Task: estimate the HSE06@PBE result for orthorhombic ZnSiO3 [Ibam] (under biaxial strain of -1.5% in the (001) plane).
Answer: computed band-gap energy 5.5 eV

Task: estimate the MACE-MPA-0 (machine-learned potential) result for tetragonal Hg5Se4Te [I-4m2] (+2% [001] uniaxial strain, lateral dimensions fixed) (remark: without LO-TO splitting).
Answer: highest optical phonon frequency at Γ 151 cm⁻¹